First-principles data

[r²SCAN] H_i defect in amorphous In-Sn oxide, cation ratio In:Sn = 5:1, site-averaged value (remark: a learned potential made the glass; not checked against measurements; the RPA puts such levels lower in energy): transition level below conduction band (+1/-1, counting only the hydride at -1) = -1.64 eV
[r2SCAN ΔSCF] low quartz (silica), Hf-vacancy pair (Hf_Si–V_O), charge +2, atom: O with 3 Si at 1.77 to 1.84 Å, 1.8 Å from the defect (remark: such values missed their lab check): final-state (screening) part of the O 1s shift (relative to the perfect crystal) = -0.41 eV
[r²SCAN] near-interfacial O vacancy in the Al2O3/InAs(001) heterostructure (In-terminated substrate), 1.1 Å into the amorphous Al2O3 from interface 2, the lower cation-terminated (001) face of InAs against Al2O3, at a site bonded to 2 Al + 1 In (remark: one site in one model; shallow levels aren't counted; a lower structure may be missing): stable charge across the gap of InAs = 2 e
[r2SCAN molecular dynamics] chlorinated m-HfO2(-111) with 2.3 singly coordinated and 6.9 bridging Cl per nm², recoil ejection of O from the surface, one run with a 11.75 eV kick on the O atom 2.20 Å under the highest atom, 3-fold O-Hf bonded to the surface, 25° from the outward normal at a random open azimuth, 1.31 nm² surface cell at 0 K: kinetic energy of the O along the normal (at 70.94 fs) = 0.86 eV, kinetic energy of the O along the normal (at 87.39 fs) = 0.82 eV, kinetic energy of the O along the normal (at 104.11 fs) = 0.80 eV
[r2SCAN-D4/SMD//B3LYP-D4] oxidation of the Si–Ge bond in SiH(GeH3)(OH)-GeH3 (a cluster model of SiGe) by aqueous H2O2 in the presence of F⁻, 1 mol dm⁻³ preassociated etchant, 3 further water molecules treated explicitly, oxidation in more than one elementary step (remark: this method missed its lab check; ωB97M-V's barriers for Ge and SiGe are far above those from measured etch rates): Gibbs energy barrier at 25 °C (largest rise from the reactants or any minimum reached first) = 51.6 kJ/mol, log10 of the Eyring rate per bond in s⁻¹ (25 °C, 1 mol/L of preassociated etchant) = 3.8
[RPBE//rev-vdW-DF2] H2O adsorbed on an Ir(111) slab already carrying 2.5 Me-amd per nm², 1.61 nm² cell, Me-amd: N,N'-dimethylacetamidinate (remark: the same calculation in rev-vdW-DF2 missed its lab check on clean surfaces; the clean surface's cell may differ in width; it binds differently on the clean surface): change in adsorption energy from the clean surface (positive if weaker) = -0.30 eV
[r2SCAN with half a core hole] In-Ga-Zn oxide (amorphous, 1:3:2 metal atomic ratio), O atom (of a hydroxyl; neighbours Ga at 2.01 Å (which has 5 O), Zn at 2.14 Å (4 O), In at 2.33 Å (6 O); H at 0.985 Å; 0.98 Å from the defect) at interstitial H (charge +1; as a hydroxyl; nearest metals Ga at 2.5 Å, Zn at 2.7 Å, In at 2.8 Å, Ga at 3.4 Å and Ga at 3.4 Å), broadening of 1 eV, energy axis shifted so the ZnO peak matches experiment (remark: not checked against measurements; a learned potential made the glass): peak cross-section of the O K-edge absorption (1st of 3 peaks) = 1.13 Mb, peak cross-section of the O K-edge absorption (2nd of 3 peaks) = 1.35 Mb, peak cross-section of the O K-edge absorption (3rd of 3 peaks) = 0.50 Mb
[RPBE] a single W adatom on bare C54-TiSi2(001), unreacted with the surface (remark: the same calculation in r2SCAN+rVV10 missed its lab check; rests on an intact structure that is metastable against reacting with the surface; the thin slab distorts; the surface is metastable, as it has a lower form): binding energy against the free atom (positive if bound) = 4.75 eV
[r2SCAN on r2SCAN+rVV10 geometries] freestanding Hf0.5Zr0.5O2 membrane with (101) faces and 6 cation layers, derived from the tetragonal P42/nmc polymorph, indexed on a 3.6 × 3.6 × 5.2 Å cell, Hf and Zr in alternate planes, 1×2 cell, bare, doped with 1 Si for Hf per 90 Å² cell, dopants in the second cation layer at the face with the lower vacuum level before doping (remark: the same calculation in r2SCAN+rVV10 missed its lab check): segregation energy from the film's middle (negative if favorable) = -0.170 eV per Si
[LAK on r2SCAN geometries] In-Zn-O in the amorphous phase (In:Zn at. ratio 1:5), Zn atom (bonded to 4 O; 3.73 Å from the defect) at an O vacancy (charge 0; the missing O was bonded to 2 In and 2 Zn; nearest metals In at 1.2 Å, Zn at 2.0 Å, In at 2.5 Å, Zn at 2.7 Å and Zn at 3.6 Å) (remark: such values missed their lab check; a learned potential made the glass): quadrupole coupling C_Q of ⁶⁷Zn = 15.3 MHz
[r2SCAN ΔSCF] In-Ga-Zn oxide (amorphous, 4:1:1 metal atomic ratio), In atom (with a share of the trapped electrons; neighbours O at 2.13, 2.18, 2.19, 2.28 and 2.36 Å; nearest metal In at 2.92 Å; 2.16 Å from the defect) at an O vacancy (charge 0; the missing O was bonded to 4 In; nearest metals In at 1.9 Å, In at 2.2 Å, In at 2.3 Å, In at 2.7 Å and In at 3.9 Å) (remark: not checked against measurements; a learned potential made the glass): core-level In 3d binding-energy shift (relative to its element's mean in the defect-free film) = -0.25 eV
[rev-vdW-DF2] ligand-loss step Al(CH3CH(CH2)CH3)F_ads → AlF_ads + CH3CH(CH2)CH3_ads on the Al/Ru-terminated RuAl(110) slab (remark: this method puts whole depositions too far uphill): reaction energy (each species adsorbed separately) = -0.41 eV
[HSE06-D3(BJ)//r2SCAN+rVV10] dimerized Ge(100)-(2×1) with one terminal Ge-Br bond per dimer atom, etch step (*Ge)GeBr3 + HBr(g) → *GeH + GeBr4(g) (HBr breaking the last Ge-Ge back bond; once the site has reacted with 2 HBr), 1.28 nm² surface cell (remark: includes the strain of a crowded layer; its k-points omit Γ, so the gap may be too wide): calculated gap of the thin slab with its surface states (before the step) = 1.74 eV, highest occupied level of the slab (before the step, relative to vacuum) = -6.30 eV, lowest unoccupied level of the slab (before the step, relative to vacuum) = -4.56 eV
[PBEsol on HSE06 geometries] ordered Hf0.5Zr0.5O2 (Pc), La-H pair (La_Zr–H_i), polar orthorhombic phase, Hf and Zr in alternate (001) planes, charge -1, spin 1/2, about C1 symmetry, nucleus: Zr with 7 O at 2.12 to 2.38 Å and 1 H at 2.43 Å, with the most spin (remark: not checked against measurements; this charge is never the stable one): quadrupole coupling eQVzz/h of ⁹¹Zr = -16.4 MHz
[PBEsol ΔSCF on r2SCAN+rVV10 geometries] bare α-Al2O3(0001), N atom (bonded to 2 C and Ta, and to Al of the surface; N-C 1.49 Å, N-Ta 2.22 Å, N-surface Al 1.99 Å) of intact adsorbed Ta(NMe2)5, coverage 0.73 per nm² (remark: its lab check passed, but had no case like this; partly dissociated, with a bond stretched by over 18%; at best metastable, as a reacted form is lower): core-level N 1s binding energy (from the vacuum level of the adsorbate-free surface, calibrated to one measured line) = 404.41 eV
[PBEsol on HSE06 geometries] 3C-silicon carbide, Ru incorporated on the Si sublattice (Ru_Si), 3C polytype, charge +1, spin 1/2, about D2d symmetry, nucleus: Ru with 4 C at 1.96 Å, part of the defect and with the most spin: net spin on the atom (in its Voronoi cell) = 0.551 electrons
[HSE06] wurtzite AlN (P63mc), Si on Al's site next to a vacancy of N, charge -3, spin 1/2, about Cs symmetry, nucleus: Al with 3 N at 1.91 to 1.93 Å and 1 Si at 2.35 Å, 2.35 Å from the atom with the most spin (remark: the isotropic part lacks core polarization): principal ²⁷Al hyperfine value (smallest in size) = -26.0 MHz, principal ²⁷Al hyperfine value (middle in size) = -29.8 MHz, principal ²⁷Al hyperfine value (largest in size) = -31.1 MHz
[r2SCAN+rVV10] ML SnTe (structure type: SnS), at +2% strain along the zigzag axis with the other axis held, in a form that is relaxed from a start with the two planes slid opposite ways, and the metals close together between the chalcogens, on the polar form's lattice (remark: not checked against measurements): energy relative to the polar form = 197.64 meV per 4-atom cell
[HSE06+D3(BJ)] sulfur-vacancy–hydrogen complex near the interface of amorphous-HfO2-capped monolayer MoS2, z = 1.5 Å into the MoS2 monolayer, with z = 0 at interface 1 (remark: one site in one model; the passivant doesn't stay bonded at the defect; a broken-symmetry spin state; its depth differs with its charge; this method missed its lab check): isotropic Mo-95 hyperfine coupling of the atom with the most spin (charge state 0) = 40.7 MHz
[HSE06] interstitial O near the interface of orthorhombic Hf0.5Zr0.5O2(100) on amorphous SiO2, 0.1 Å into the orthorhombic Hf0.5Zr0.5O2 from interface 1, bonded to 2 Hf + 1 Zr at charge +1, bonded to 1 Hf + 1 Si + 1 Zr at charge -2 (remark: one site in one model; the defect moves or rebonds away from this site): net spin moment (charge state +1) = 1 μB, length of the O atom's shortest bond, to Hf (charge state +1) = 2.025 Å, intrinsic atomic orbital (IAO) charge of the O atom (charge state +1) = -0.81 e, largest Hirshfeld spin of one atom, on O (charge state +1) = 0.62 μB
[r²SCAN] ZrO2 in the tetragonal P42/nmc structure with Ga replacing 12.5% of the cations, charge-balanced by vacancies on 3.12% of the O sites, in-plane cell vectors of the polar phase's (111) plane scaled by 0% biaxial strain, own orientation of lowest energy, one special quasi-random Zr28Ga4O62 cell (remark: the same calculation in r2SCAN+rVV10 missed its lab check; the polar phase is strongly distorted; the tetragonal cell is distorted, and is tetragonal only on average): energy relative to the polar Pca21 film = -27.1 meV per formula unit
[r²SCAN] baddeleyite (zirconia), La-Ti pair (La_Zr–Ti_Zr), most stable configuration of each charge state (remark: the supercell may bias an open shell's anisotropy; not checked against measurements): lowest principal value of the elastic dipole (positive if it expands the crystal) (charge -2, Fermi level at the valence band top) = 9.0 eV, middle principal value of the elastic dipole (positive if it expands the crystal) (charge -2, Fermi level at the valence band top) = 12.6 eV, highest principal value of the elastic dipole (positive if it expands the crystal) (charge -2, Fermi level at the valence band top) = 24.7 eV
[harmonic transition-state theory on rev-vdW-DF2] reaction Cu(P(CH3)3)(acac)* → Cu(P(CH3)3)* + acac* on Al-terminated θ-CuAl2(001) precovered with 16.4 H per nm², 1.83 nm² cell, acac: acetylacetonate (remark: this method missed its lab check on clean surfaces' barriers; the surface itself rearranges; a bond is so stretched that an adsorbate may be little more than its pieces; the layer rearranges into a higher form than its reference, and a lower one may exist; an adsorbed state may be short-lived; it may split as it lands; may include a further rebuilding of the surface; may be too fast, as any rise to the separated fragments isn't counted; further bonds break past the saddle): log10 of the forward rate constant in s⁻¹ (200 °C) = 12.2, log10 of the forward rate constant in s⁻¹ (300 °C) = 12.4, log10 of the forward rate constant in s⁻¹ (400 °C) = 12.5
[transition-state theory with Eckart tunneling on ωB97M-V//ωB97X-D3(BJ)] gas-phase protolysis Ti(CH3)2Cp2 + N2H4 → Ti(NH2NH)(CH3)Cp2 + CH4 (remark: this method missed its lab check on rates): log10 of the reaction probability per collision (100 °C, high-pressure limit) = -21.0, log10 of the reaction probability per collision (200 °C, high-pressure limit) = -18.0, log10 of the reaction probability per collision (300 °C, high-pressure limit) = -15.9, log10 of the reaction probability per collision (400 °C, high-pressure limit) = -14.4
[r2SCAN+rVV10] a shorted capacitor of tetragonal (P4mm) BaTiO3 (001) on SrO-ended SrRuO3(001) and under Au(001), 17 cation planes thick, ending in TiO2, cubic perovskite SrRuO3 and fcc Au strained to fit the film, abrupt single-domain model, polarized away from the top interface (remark: not checked against measurements): out-of-plane strain in the film's middle (relative to the bulk at the same in-plane lattice) = -0.2 %, mean out-of-plane polar cation-anion offset in the bulk = 0.14 Å
[LC-ωPBE-D3(BJ)/SMD//B3LYP-D4] the aqueous cleavage of the Si-Si bond of SiF2-Si on an edge of a ten-atom cage cut from silicon and capped with H, as on a (100) face (a cluster model of silicon) by water (helped by NH3), 3 further explicit waters, etchant at 1 mol/L, associative path (remark: this method missed its lab check; the change with temperature is unreliable): log10 of the Eyring rate per bond in s⁻¹ (80 °C, 1 mol/L of etchant) = 5.5
[DD-RSH-CAM] MgZnSe2 (P-4m2), Ir on Zn's site, an ordered alloy: emission width at 300 K (electron capture at charge +1) = 0.41 eV
[HISS] H_i point defect near the interface of a-La2O3 on a-SiO2, depth 1.6 Å in a-La2O3 from interface 2, q = +1: 1 La and 1 O neighbours, q = -1: 4 La neighbours, E_F = E_VBM(a-La2O3), referenced to gas-phase H2 (remark: one site in one model; not checked against measurements): formation energy (charge +1) = -3.94 eV
[r²SCAN] Cu (Fm-3m), cleavage through a sheet of Mn on Cu sites in the (100) plane, 3.92 Mn per nm² or 1 per 4 primitive cells of the plane, neutral cell, cut between atomic planes 1.79 Å apart: largest atomic magnetic moment (at a rigid opening of 0.25 Å) = 3.90 μB, largest atomic magnetic moment (at a rigid opening of 0.45 Å) = 3.95 μB, largest atomic magnetic moment (at a rigid opening of 0.58 Å) = 3.98 μB, largest atomic magnetic moment (at a rigid opening of 0.65 Å) = 3.99 μB, largest atomic magnetic moment (at a rigid opening of 0.9 Å) = 4.02 μB, largest atomic magnetic moment (at a rigid opening of 1.4 Å) = 4.05 μB
[r²SCAN] Ta on Ti's site in amorphous TiB2, mean over sites (remark: a learned potential made the glass): Bader charge of Ta = 1.26 e, Bader volume of Ta = 13.4 Å³, magnetic moment of Ta = 0 μB, distance from Ta to its nearest atom = 2.29 Å
[DD-r2SCAN + one-dimensional multiphonon theory with HSE06 coupling] β-gallium oxide, Ti-vacancy pair (Ti_Ga–V_O), CN(Ga site) = 6 O at 2.00 Å on average, CN(O site) = 4 Ga at 2.01 Å on average, total moment 0 μ_B in the +3 charge state and 1 μ_B in the +2 charge state (remark: one charge is never the lowest (negative U); the pair isn't bound at some charges; from an extrapolated curve; other routes probably dominate; such values missed their lab check badly, and real capture can be far faster): direct multiphonon capture cross-section at 300 K (electron capture at charge +3) = 4.8e-19 cm²
[r²SCAN] hexagonal titanium (Ti) (P6_3/mmc), Ti-site Nb at the energy barrier top for 1/3[-12-10] shear on (10-10) (remark: this method probably overstates the magnetism): distance from Nb to its nearest atom (on the site nearest the fault plane) = 2.708 Å, distance from Nb to its nearest atom (far from the fault) = 2.879 Å